* hydroxylated monoclinic HfO2(001), with 7.6 bridging OH per nm², after replacing 1.9 OH per nm² by Cl, 1.05 nm² cell: rev-vdW-DF2//r²SCAN+rVV10 surface-modification-induced change in vacuum level relative to the electrostatic potential at the slab center 0.22 eV